According to PET-OMAD-S (machine-learned potential), zinc-blende germanium carbide has a K0 of 177 GPa.
According to DFT-LDA, neutral V_{Ga} (4-fold site) in Ca2Ga3Ir4Zn (space group P-4m2) (30-atom cell, from the pure elements) (remark: doubtful: it includes the strain energy of another functional's geometry) has an E_f of 2.98 eV.